First-principles data

* LaAcNiGaO₆ in Cm: r²SCAN+U largest atomic moment 1.10 μB, magnetisation 0.10 T
* AgLa2CoO6 in P21/c: GGA-PBE formation energy -2.0 eV/atom
* LiSc₄Si₃ in P3̄1m: GGA-PBE density 2.94 g/cm³, energy above competing phases 80 meV/atom, cohesive energy 4.60 eV/atom, states at Fermi level 0.59 per eV per atom
* ZrNi₂Be in Pnma: r²SCAN volume 12 Å³/atom
* Zr₄CuP₅ in P3̄m1: r²SCAN shear modulus 57 GPa, Young's modulus 149 GPa
* HgFe₂S₄ in P4̄2m: r²SCAN density 4.67 g/cm³, energy above competing phases 51 meV/atom, cohesive energy 3.49 eV/atom
* SmAg₅Sb₂ in P4/nmm: r²SCAN density 9.09 g/cm³, energy above competing phases 18 meV/atom, states at Fermi level 0.20 per eV per atom
* BaWO4 in I41/amd: GGA-PBE volume 20 Å³/atom